Within r²SCAN on HSE06 geometries, a Si vacancy defect (Vac_Si) in 4H-silicon carbide (space group No. 186) (4H polytype, charge -2, spin 1, on the quasi-cubic site of Si, about Cs symmetry, nucleus: C with 3 Si at 1.82 Å, 3.37 Å from the atom with the most spin, mean of 2 alike) (remark: not fully relaxed; in a test radical the isotropic part was over 25% off the all-electron value) is found to have an isotropic ¹³C hyperfine coupling a of 62.7 MHz and an axial ¹³C hyperfine coupling b (A∥ = a + 2b) of 22.9 MHz.